Computed values

With MACE-MPA-0 (machine-learned potential), we obtain for the CaWO4 (101) surface in I41/a, no. 88 (14.2 Å film) a surface energy σ of 0.64 J m⁻².
Calculations on MgSc2SnO6 in P-3m1, no. 164 with MACE-MPA-0 (machine-learned potential) (remark: doubtful: it relaxed to a cell whose proportions differ from the given one's by over 8%) yield an E_f of -2.75 eV atom⁻¹.
With WC, we obtain for the SrCd2 (110) surface in Imma, no. 74 (8.5 Å film) a surface energy σ of 0.95 J m⁻².
Calculations on the Ti3AuAl2 (110) surface in P4/mmm, no. 123 (6.0 Å film) with vdW-DF3-opt1 (remark: doubtful: it includes the strain energy of another functional's geometry) yield a surface energy σ of 1.91 J m⁻².
Calculations on Mg4HgPbSe4Te2 in Cm, no. 8 with r2SCAN yield a B0 of 41 GPa.
With HSE06, we obtain for neutral v_Zr in ZrTiO4 in I41md, no. 109 (36-atom cell, from the pure elements) (remark: doubtful: it includes the strain energy of another functional's geometry) a formation enthalpy of 18.41 eV.
With HSE06, we obtain for neutral v_Co in MoCoGa in I4mm, no. 107 (27-atom cell) a DOS within ~0.4 eV of EF of 0.391 states/eV per atom, a near-EF spin polarization of -35.91 % and a maximum local spin moment of 1.635 μ_B.
Calculations on Zn_Sn in Y5Sn3 in P63/mcm, no. 193 (1 in 12) with PBEsol yield a substitution energy of 1.91 eV.
Calculations on neutral v_Se in Bi3Te2Se in P-3m1, no. 164 (36-atom cell, from the pure elements) with r2SCAN+rVV10 yield a formation enthalpy of 2.28 eV.
Calculations on Se_P (5-fold site) in Rb3KZnP2 in R3m, no. 160 (25% Se) with r2SCAN yield a length of lattice vector a of 5.942 angstrom, a cell length c of 26.98 angstrom, an average distance from the dopant site to its nearest neighbor of 2.365 angstrom and a change in average atomic volume of 5.096 %.
With r2SCAN, we obtain for Co25Pb2 in I4/mmm, no. 139 (middle pair) (remark: doubtful) a total spin magnetic moment of the cell of 44.74 μ_B and a pair interaction energy (negative = attractive) of -0.513 eV.
With r2SCAN+rVV10, we obtain for mu-phase Ta6Ni7 an average volume per atom of 13.5 Å³ per atom.